Relaxed structures from a DFT study of one H2S molecule on free-standing monolayer 1H-MoS2 with a vacancy of one Mo and all its six S neighbours

They can include metastable forms, forms that only their symmetry keeps from distorting, and reference structures, such as a clean host or a free molecule. Many lattices were held, and may come from another functional. Learned potentials proposed many of the starting structures, and made any amorphous part.

A sheet (2 H, 26 Mo and 49 S atoms, net moment 2 μB), relaxed in r2SCAN+rVV10:
77
Lattice="14.2902 8.2505 0 -14.2902 8.2505 0 0 0 17" pbc="T T F"
H -0.033 2.163 6.433
S -1.596 4.507 7.404
S 1.59 4.498 7.406
S -9.564 7.33 7.441
S -3.166 7.327 7.443
S 0 7.322 7.431
S 3.165 7.325 7.442
S 9.569 7.33 7.429
S -11.133 9.987 7.417
S 11.13 9.989 7.412
S -1.561 10.136 7.446
S 1.566 10.135 7.448
S -3.124 12.907 7.437
S 3.125 12.901 7.448
S -4.753 4.549 7.456
S 4.752 4.547 7.451
S -6.348 7.324 7.456
S 6.348 7.325 7.451
S -7.945 10.07 7.458
S -4.749 10.096 7.451
S 4.75 10.097 7.454
S 7.947 10.076 7.458
S -6.349 12.829 7.452
S 6.348 12.831 7.46
S -0.004 13.064 7.452
S -0.017 1.431 7.577
H -12.692 7.36 8.316
Mo -1.591 2.678 8.94
Mo 1.582 2.667 8.939
Mo -0.002 5.437 8.959
Mo -6.34 5.485 9.013
Mo -3.151 5.47 8.994
Mo 3.15 5.466 8.99
Mo 6.341 5.485 9.006
Mo 9.549 5.513 8.997
Mo -11.151 8.178 8.985
Mo -7.947 8.237 9.011
Mo -4.75 8.25 9.004
Mo 4.752 8.247 9.003
Mo 7.951 8.236 9.004
Mo 11.161 8.169 8.97
Mo -1.575 8.265 8.988
Mo 1.575 8.263 8.989
Mo -9.556 10.957 9.005
Mo -6.349 10.997 9.01
Mo -3.156 11.041 8.997
Mo 3.157 11.037 9.006
Mo 6.351 10.995 9.014
Mo 9.558 10.958 9.007
Mo 0.002 11.104 8.996
Mo 4.741 13.762 9.008
Mo -1.631 13.9 8.988
Mo 1.626 13.888 8.997
S -1.552 4.49 10.522
S 1.55 4.484 10.517
S -3.149 7.322 10.547
S -0.001 7.297 10.525
S 3.15 7.317 10.545
S 9.599 7.342 10.549
S -11.234 9.981 10.533
S 11.245 9.965 10.534
S -1.56 10.128 10.539
S 1.558 10.124 10.543
S -0.005 13.072 10.538
S -4.732 4.551 10.559
S 4.736 4.553 10.553
S -9.591 7.34 10.564
S -6.342 7.328 10.565
S 6.349 7.326 10.559
S -7.951 10.074 10.563
S -4.738 10.097 10.557
S 4.742 10.09 10.562
S 7.957 10.068 10.563
S -6.342 12.837 10.56
S 6.345 12.834 10.567
S -3.116 12.91 10.551
S 3.117 12.903 10.564
